InAlP2 (P-4m2) with O on 1.56% of the P sites (3.4×10²⁰ cm⁻³) (ordered alloy, periodic array of neutral dopants, at the undoped r2SCAN lattice, no spin-orbit coupling) was studied in DFT (r2SCAN) (remark: not checked against measurements), where its calculated mean energy of the minority-spin impurity band in the gap (above the valence band edge) equals 1.08 eV, its calculated bottom of the minority-spin impurity band in the gap (above the valence band edge) equals 0.85 eV, its calculated top of the minority-spin impurity band in the gap (above the valence band edge) equals 1.16 eV, its filling of the minority-spin impurity band in the gap equals 0.0 %, its share on O of the minority-spin impurity band in the gap equals 11 % and its share on O's neighbors of the minority-spin impurity band in the gap equals 44 %.
Within DFT (r2SCAN), AlAs (F-43m) with C replacing 3.12% of the Al atoms (6.8×10²⁰ cm⁻³) (periodic dopants in the neutral charge state, lattice vectors of the r2SCAN-relaxed undoped host, spin-orbit effects omitted) (remark: not checked against measurements) is found to have a calculated mean energy of the minority-spin impurity band in the gap (above the valence band edge) of 1.36 eV, a calculated bottom of the minority-spin impurity band in the gap (above the valence band edge) of 0.99 eV, a calculated top of the minority-spin impurity band in the gap (above the valence band edge) of 1.46 eV, a filling of the minority-spin impurity band in the gap of 16 %, a share on C of the minority-spin impurity band in the gap of 23 % and a share on C's neighbors of the minority-spin impurity band in the gap of 39 %.